With HISS, we obtain for a neutral Ir-on-Ru antisite in RuIr3 (Pm-3m) (32-atom cell) a DOS within ~0.4 eV of E_F of 0.621 states/eV per atom.
With LDA, we obtain for Pb substituting for Al (3-fold site) in IrAl3 (P63/mmc) (16.7% Pb) a DOS within ~0.4 eV of E_F of 0.295 states/eV per atom.
Calculations on Ta substituting for Nb in Nb3S4 (P63/m) (1 in 12) with rev-vdW-DF2 yield a DOS within ~0.4 eV of E_F of 0.440 states/eV per atom.
Calculations on Sb_Ge (site 1 of 2) in tetragonal Ge₅SnY₈ (I4̄) (substitution level 1/10) with HSE06 yield a DOS within ~0.4 eV of E_F of 0.474 states/eV per atom.